Calculated properties

Q: What does r2SCAN+rVV10 give for SnSi9 in P21?
A: The E_form is 0.05 eV per atom.

Task: estimate the r2SCAN+rVV10 result for Cs₂ZnGeTe₄ in No. 121.
Answer: average volume per atom 36.4 A^3/atom

Q: What does r2SCAN give for Cu₂ZnSnSe₂S₂ in No. 42?
A: The magnetic moment is 0.00 μB/atom.

Task: estimate the r2SCAN result for YSc₅N₆ in No. 12.
Answer: average volume per atom 11.9 A^3/atom

Q: What does r2SCAN give for the (22-1) surface of Ca2V3O8 in C2/m?
A: The γ_surf is 0.83 J m⁻².

Task: estimate the r2SCANh result for Cu₁₆MgGa₆ZrB₈S₃₂ in No. 81.
Answer: calculated energy gap 1.59 eV

Task: estimate the r2SCAN result for PbScHf₃Ta₂Sb₃S₁₈ in No. 150.
Answer: magnetic moment 0.00 μB/atom

Task: estimate the r2SCAN+U result for PtWO₄ in No. 2.
Answer: modulus of rigidity 51 GPa and modulus of elasticity in tension 134 GPa

Task: estimate the r2SCAN result for a Ta₄PtZn₂(2 0 1) slab in No. 65.
Answer: work function φ 4.29 eV

Task: estimate the RPBE result for a Cd₂Al₂C(0001) slab in No. 166 (slab: large).
Answer: RPBE ΔE_ads(*O) 0.95 eV

Q: What does r2SCAN give for Ta₃V₆Hg₂B₁₆ in No. 166?
A: The E_form is -0.66 eV per atom.

Q: What does r2SCAN give for Sc₈Hf₂N₉ in No. 2?
A: The B0 is 200 GPa.

Q: What does r2SCAN+D4 give for ErCl2 in P63/mmc?
A: The B0 is 25 GPa.

Q: What does r2SCAN+rVV10 give for K₂AgTaTe₂Se₂ in No. 43?
A: The E_form is -0.86 eV per atom.

Task: estimate the r2SCAN result for NaPd₃Si₂ in No. 44.
Answer: average volume per atom 16.3 A^3/atom

Q: What does HSE06 give for Os₄PoTe₇ in No. 146?
A: The calculated smallest valence-to-conduction band separation at the same k-point is 0.47 eV and the calculated band gap with SOC is 0.22 eV.

Q: What does r2SCAN+rVV10 give for Ac₄Si₂PO₈Cl in No. 11?
A: The magnetic moment is 0.00 μB/atom.

Q: What does r2SCAN give for Ba4Sb6O19 in I41/amd?
A: The modulus of rigidity is 80 GPa and the modulus of elasticity in tension is 199 GPa.

Task: estimate the HSE06+D3 result for Ag₂CdSiSe₃S in No. 8.
Answer: calculated energy gap 1.60 eV

Task: estimate the HSE06 result for SnICl in No. 59.
Answer: calculated smallest valence-to-conduction band separation at the same k-point 2.48 eV and calculated band gap with SOC 2.33 eV

Q: What does band alignment (HSE06, as a correction to r2SCAN+rVV10) give for a Rb₃Rh₂I₉(011̄2) slab in No. 167 (remark: about 0.7 eV less on a face of like energy)?
A: The limiting carrier injection barrier from rutile TiO₂ (HSE06) is -2.06 eV and the hole barrier height from rutile TiO₂ (HSE06) is -2.06 eV.

Task: estimate the HSEsol result for Y₇Cu₁₆Sc₈AlTe₃₂ in No. 12.
Answer: average volume per atom 26.4 A^3/atom

Task: estimate the r2SCAN+rVV10 result for Sc2NCl2 in P-3m1.
Answer: crystallographic density Dx 3.41 g/cm³, energy relative to competing phases -43 meV atom⁻¹, cohesion energy 5.51 eV per atom and DOS at EF 0.28 per eV per atom

Q: What does r2SCAN+rVV10 give for Bi(SO3)F in P21/m?
A: The average volume per atom is 16.4 A^3/atom.